r²SCAN and r²SCAN+rVV10 predicts that the indium tantalum chloride In2Ta3Cl9 (C2/m) has an electronic permittivity of 5.04, an ionic permittivity of 5.65, a refractive index of 2.24, a birefringence of 0.041, a reflectance below the gap of 0.147 and an electronic polarisability of 47.4 Å³ per formula unit.
r²SCAN+rVV10 predicts that Cs2MoSe4 (Pnma) (at 300 K) has a lattice thermal conductivity within one 100 nm grain (a) of 0.25 W/(m K), a lattice thermal conductivity within one 100 nm grain (b) of 0.43 W/(m K) and a lattice thermal conductivity within one 100 nm grain (c) of 0.25 W/(m K).